Simulation summary

the gas-phase ligand exchange MoOCl4 + Ga(CH3)3 → MoO(CH3)Cl3 + Ga(CH3)2Cl
functional: ωB97X-D3(BJ)
ΔrS(298 K, 1 bar): 10.1 J/(mol K)
zero-point energy difference (products minus reactants): 5.0 kJ/mol

gas-phase abstraction reaction between Ru(CH2CHCHCH2)(PhEt) and Br yielding Ru(cyclo[C(CHCH₃)CHCHCHCHCH])(CH₂CHCHCH₂) plus HBr, PhEt: ethylbenzene
functional: ωB97X-D3(BJ)
ΔrS(298 K, 1 bar): 29.7 J/(mol K)
zero-point energy difference (products minus reactants): -20.9 kJ/mol

exchange reaction InF₃(g) + SiH₂I₂(g) → InF₂I(g) + SiH₂FI(g)
functional: ωB97X-D3(BJ)
ΔrS(298 K, 1 bar): 11.4 J/(mol K)
zero-point energy difference (products minus reactants): 2.3 kJ/mol

exchange reaction Si(OCH₃)₄(g) + Zn(C₂H₅)₂(g) → Si(CH₂CH₃)(OCH₃)₃(g) + Zn(C₂H₅)(CH₃O)(g)
functional: ωB97X-D3(BJ)
ΔrS(298 K, 1 bar): 21.7 J/(mol K)
zero-point energy difference (products minus reactants): -0.7 kJ/mol

gas-phase protolysis TaH3Cp2 + CH3CH2OH → TaH3(CH3CH2O)Cp + CpH
functional: ωB97X-D3(BJ)
ΔrS(298 K, 1 bar): 46.5 J/(mol K)
zero-point energy difference (products minus reactants): -8.4 kJ/mol

exchange reaction SiCl(CH₃)₃(g) + GeH₄(g) → SiH(CH₃)₃(g) + GeH₃Cl(g)
functional: ωB97X-D3(BJ)
ΔrS(298 K, 1 bar): 15.6 J/(mol K)
zero-point energy difference (products minus reactants): 3.4 kJ/mol

gas-phase silylation WH2Cp2 + Si2Cl6 → WH(SiCl3)Cp2 + SiHCl3
functional: ωB97X-D3(BJ)
ΔrS(298 K, 1 bar): -2.1 J/(mol K)
zero-point energy difference (products minus reactants): 3.6 kJ/mol

gas-phase protolysis Nb((CH3)3CN)(N(CH3)2)3 + (CH3)3CNH2 → Nb((CH3)3CNH)((CH3)3CN)(N(CH3)2)2 + HN(CH3)2
functional: ωB97X-D3(BJ)
ΔrS(298 K, 1 bar): -1.3 J/(mol K)
zero-point energy difference (products minus reactants): -0.4 kJ/mol

formation of Ti(SiF₂CH₃)Cl₃ from Ti(CH₃)Cl₃ and SiF₂ via gas-phase insertion
functional: ωB97X-D3(BJ)
ΔrS(298 K, 1 bar): -162.1 J/(mol K)
zero-point energy difference (products minus reactants): 10.8 kJ/mol

the gas-phase reaction MoO2Br2 + Si(NH2)(OSiH3)3 → MoO2(NH2)Br + SiBr(OSiH3)3, second reactant: a molecular model of an amino group on oxide; surface modeled: silicon oxynitride
functional: ωB97X-D3(BJ)
ΔrS(298 K, 1 bar): -3.0 J/(mol K)

the gas-phase oxidative addition IrCl(CO)3 + SiH2Cl2 → Ir(SiH2Cl)Cl2(CO)3
functional: ωB97X-D3(BJ)
ΔrS(298 K, 1 bar): -168.0 J/(mol K)
zero-point energy difference (products minus reactants): 2.8 kJ/mol

gas-phase protolysis Sc(Me-amd)Cp2 + HI → Sc(Me-amd)CpI + CpH, Me-amd: N,N'-dimethylacetamidinate
functional: ωB97X-D3(BJ)
ΔrS(298 K, 1 bar): 28.6 J/(mol K)
zero-point energy difference (products minus reactants): 11.3 kJ/mol

gas-phase protolysis Ti(N(CH3)2)2Cl2 + HI → Ti(N(CH3)2)2ClI + HCl
functional: ωB97X-D3(BJ)
ΔrS(298 K, 1 bar): -6.3 J/(mol K)
zero-point energy difference (products minus reactants): 2.7 kJ/mol

exchange reaction Sn(C₂H₅)Cl₃(g) + Zn(C₂H₅)₂(g) → Sn(C₂H₅)₂Cl₂(g) + Zn(C₂H₅)Cl(g)
functional: ωB97X-D3(BJ)
ΔrS(298 K, 1 bar): -18.6 J/(mol K)
zero-point energy difference (products minus reactants): 3.5 kJ/mol

gas-phase abstraction Cu(P(CH3)3)(acac) + NH2 → Cu(CH3C(O)CHC(CH2)O)(P(CH3)3) + NH3, acac: acetylacetonate
functional: ωB97X-D3(BJ)
ΔrS(298 K, 1 bar): 0.0 J/(mol K)
zero-point energy difference (products minus reactants): 4.8 kJ/mol

the gas-phase protolysis SiBr4 + HN(CH3)2 → SiBr3N(CH3)2 + HBr
functional: ωB97X-D3(BJ)
ΔrS(298 K, 1 bar): -3.1 J/(mol K)
zero-point energy difference (products minus reactants): -11.5 kJ/mol